compound; space group; system; method; remark; E_vac − EF [eV]
Ru3RhPt2; P3m1; (11-20) surface, 6.8 Å film; PBEsol; -; 4.86
Co2GaNb (1 1 0); Fm-3m, cubic; 8.3 Å film; r2SCAN; doubtful; 4.40
AgAu2Ga2Sc (11-20); P-3m1, trigonal; 8.9 Å film; HSE06; -; 4.38
CaGaGeRh2 (1 0 0); P4/nmm, tetragonal; 8.3 Å film; HSE06; -; 3.90
Co2ZnAl3; P4/mmm; (110) surface, 8.1 Å film; r2SCAN+rVV10; -; 4.65
BiIn2Ti5 (1 0 0); I4/mmm, tetragonal; 10.4 Å film; PBEsol; -; 4.07
Au3GeLa (0 1 0); Cm, monoclinic; 6.5 Å film; PBEsol; -; 3.74
BPd6Zn2; -; thin (111)-oriented layer, about 9 Å thick (on the ordered crystal's own axes); HSE06; -; 4.62
AuPd2InSn2; P-3m1; (11-20) surface, 9.1 Å film; optPBE-vdW; -; 4.69
BPSi2 (1 1 0); I-42d, tetragonal; 5.3 Å film; vdW-DF3-opt2; -; 4.93
Bi2Ti; -; thin (101)-oriented layer, about 9 Å thick, with Sb for the outermost Bi; mBEEF; -; 4.22
AgMgSc4Zn2 (11-20); R-3m, rhombohedral; 11.9 Å film; r2SCAN; -; 3.87
BaPtZn; P63/mmc; (11-20) surface, 6.6 Å film; optPBE-vdW; -; 3.17
Al2Au8Y (1 1 0); C2/m, monoclinic; 12.1 Å film; HSE06; -; 4.70
CoFeSi2Sr (1 0 0); I-4m2, tetragonal; 11.9 Å film; r2SCAN; doubtful; 3.87
Sc5In2Al; I4/mmm; (100) surface, 8.9 Å film; HSE06; -; 3.51